Computed values

According to r²SCAN+rVV10, MoReS₄ (Pm) has a density of states within about 0.2 eV of the Fermi level of 0.449 states/eV per atom.

At the r2SCAN level, the AlCu(10-11) surface (R-3m) (thickness t = 4.8 Å) (remark: doubtful) shows a density of states within about 0.2 eV of the Fermi level of 0.455 states/eV per atom.